Computed values

At the LAK level, W$_2$MoO$_9$ (P$\bar{3}$m1) (remark: doubtful: it includes the strain energy of another functional's geometry) shows an energy relative to the composition-weighted average of WO$_3$ and MoO$_3$ in their Pm$\bar{3}$m forms of 1.356 meV per atom.

At the LAK level, WMo$_2$O$_9$ (P$\bar{3}$m1) (remark: doubtful: it includes the strain energy of another functional's geometry) shows an energy relative to the composition-weighted average of WO$_3$ and MoO$_3$ in their Pm$\bar{3}$m forms of 1.285 meV per atom.